[PET-MAD-S 1.6+D3(BJ) (machine-learned potential)] Cd5Hg3S8 [P3m1], -1% biaxial strain in the (0001) plane: lowest zone-centre optic mode frequency (negative when imaginary) = 14.10 1/cm